Computed values

[revPBE] CaZn3F8 (Pm-3m): ΔE_f = -2.80 eV atom⁻¹
[DFT-PBEsol] Ta4W2CN5 (Pm, monoclinic): ΔE_f = -1.13 eV atom⁻¹
[PET-OMAD-S (machine-learned potential)] chalcopyrite CuInSe2 (I-42d): ΔE_f = -0.40 eV atom⁻¹ [lab value: formation enthalpy -0.52 eV/atom]
[DFT-r2SCAN] silver indium selenide (P4/nmm, tetragonal) (remark: doubtful: it includes the strain energy of another functional's geometry): ΔE_f = -0.39 eV atom⁻¹ [lab value: AgInSe2 (I-42d): formation enthalpy -241.8 kJ/mol]
[DFT-PBE] alpha-molybdenum digermanide: ΔE_f = -0.15 eV atom⁻¹
[DFT-r2SCAN] Hf2ZrTi4N7 (I4mm, tetragonal) (remark: doubtful: it includes the strain energy of another functional's geometry): ΔE_f = -1.94 eV atom⁻¹
[MACE-MPA-0 (machine-learned potential)] Au9Cd3Sn2Pb (R3, rhombohedral): ΔE_f = -0.12 eV atom⁻¹
[SevenNet-l3i5+D3(BJ) (machine-learned potential)] HfZrSSe3 (Pm), sheet, 1 layer: ΔE_f = -1.31 eV atom⁻¹
[PBE+D3(BJ)] rock-salt LaTe (Fm-3m): ΔE_f = -1.61 eV atom⁻¹ [lab value: formation enthalpy -279.2 kJ/mol (298 K, Knudsen effusion mass spectrometry)]
[DFT-r2SCAN] ZnCd3Se4O12 (P-1, triclinic) (remark: doubtful: it includes the strain energy of another functional's geometry): ΔE_f = -1.15 eV atom⁻¹
[DFT-PBEsol] NbMoAs4 (C2/m, monoclinic) (remark: doubtful: it includes the strain energy of another functional's geometry): ΔE_f = -0.22 eV atom⁻¹
[DFT-PBEsol] PtAuSn2 (P-3m1, trigonal) (remark: doubtful: it includes the strain energy of another functional's geometry): ΔE_f = -0.40 eV atom⁻¹